First-principles data

RhAl2 (I4/mmm)
functional: DFT (PBEsol)
remark: doubtful: it relaxed to a cell whose proportions differ from the given one's by over 8%
density of states within about 0.4 eV of the Fermi level: 0.326 states/eV per atom

LiBa3Ta2O9 (P-3m1), Zr substituting for Ta, 1 in 6
functional: HSE06 hybrid DFT
remark: doubtful: the cell isn't fully relaxed
density of states within about 0.4 eV of the Fermi level: 0.509 states/eV per atom

ScAg2In (Fm-3m), neutral Ag vacancy, 64-atom cell
functional: HSE06 hybrid DFT
remark: doubtful
density of states within about 0.4 eV of the Fermi level: 0.375 states/eV per atom

Ni$_{3}$PdPt$_{2}$ (C2), Ga at the Ni position (GaNi) (site 3 of 3), 1 in 18
functional: r2SCAN meta-GGA
density of states within about 0.4 eV of the Fermi level: 0.915 states/eV per atom
spin polarisation near the Fermi level: -57.40 %
net spin moment of the cell: 19.57 μB
largest spin moment on one atom: 1.001 μB

ordered W$_{0.6}$Mo$_{0.4}$Si$_{2}$ (I4/mmm), Sb at the Si position (SbSi) (site 2 of 5), 10% Sb
functional: r2SCAN meta-GGA
density of states within about 0.4 eV of the Fermi level: 0.201 states/eV per atom

CoRh$_{3}$La$_{8}$ (R-3m)
functional: r2SCAN+rVV10
remark: doubtful: it relaxed to a cell whose proportions differ from the given one's by over 8%
density of states within about 0.4 eV of the Fermi level: 0.927 states/eV per atom

ScZr3S (Pm-3m)
functional: WC
density of states within about 0.4 eV of the Fermi level: 0.954 states/eV per atom

Cu$_{5}$NiPt$_{2}$ (Pbam), neutral Pt antisite on the Ni site (PtNi), 32-atom cell
functional: SOGGA
density of states within about 0.4 eV of the Fermi level: 0.764 states/eV per atom

Pt2CuZn (P4/mmm)
functional: DFT (PBEsol)
density of states within about 0.4 eV of the Fermi level: 0.582 states/eV per atom

Ir$_{4}$Sr$_{2}$GeSb$_{3}$ (P-4m2), neutral Sb-site vacancy (VSb) (4-fold site), 30-atom cell
functional: HSE06 hybrid DFT
remark: doubtful: the average over energy may be far from the value at the Fermi level itself, and can even change the other way
density of states within about 0.4 eV of the Fermi level: 0.366 states/eV per atom

Au$_{3}$Y (Pmmn), Cu at the Au position (CuAu) (site 1 of 2), 1 in 24
functional: DFT (PBEsol)
density of states within about 0.4 eV of the Fermi level: 0.359 states/eV per atom

Pt$_{2}$FeW (P4/mmm), Hf at the W position (HfW), 1 in 8
functional: MS-PBEl
density of states within about 0.4 eV of the Fermi level: 0.559 states/eV per atom
spin polarisation near the Fermi level: -23.79 %
net spin moment of the cell: 27.39 μB
largest spin moment on one atom: 3.144 μB